Simulation summary

When ZnN2O6 (Pa-3) is measured, the formation enthalpy is -483.7 kJ/mol (298 K). According to r2SCAN, ZnN$_2$O$_6$ (space group Pa$\bar{3}$) has a formation energy per atom of -0.58 eV atom⁻¹. At the r2SCAN level, ZnNi$_3$Ti$_2$ (space group P6$_3$/mmc) shows a formation energy per atom of -0.34 eV atom⁻¹.